Simulation summary

At the DFT-r2SCAN level, the (100) surface of rutile vanadium(IV) oxide in P4₂/mnm (11.5-Å-thick slab) shows a net magnetic moment μ of 0.33 μB per atom. At the DFT (LDA) level, the (0001) surface of Ga1 Mn3 in P6₃/mmc (8.1-Å-thick slab) shows a density of electronic states g(E) within roughly 0.2 eV on either side of the Fermi level of 1.246 states/eV per atom, a spin polarization near E_F of 10.08 % and a maximum local spin moment of 0.500 μB. According to DFT-PBEsol, Hg3 S1 Se2 Te1 Zn1 in Pm has a mass density of 7.373 g/cm3, a mean nearest-neighbour distance of 2.548 angstrom, an a of 7.400 angstrom, a length of lattice vector b of 4.275 angstrom, a c of 7.445 angstrom and a cell angle beta (conventional cell) of 109.7 deg. At the DFT (LDA) level, the (0001) surface of La3 Sc1 in P6₃/mmc (5.7-Å-thick slab) shows a density of electronic states g(E) within roughly 0.2 eV on either side of the Fermi level of 1.722 states/eV per atom. According to LAK, the (100) surface of Al1 B2 N3 in I-4m2 (8.1-Å-thick slab) has an ionization potential (IP) of 5.61 eV. According to MS2, a sheet of Cr1 Ge1 Te3 has an ionization potential (IP) of 5.17 eV. At the DFT-r2SCAN level, neutral As(Rh) in As1 Ce1 Rh1 in Pnma (24-atom cell, chemical potentials of the pure elements) shows an E_form of 1.64 eV. At the PET-OMAD-S+D3(BJ) (machine-learned potential) level, a sheet of Mo2 S2 Se4 W1 in Cm (1 ML) shows a ΔH_f of -0.63 eV atom⁻¹.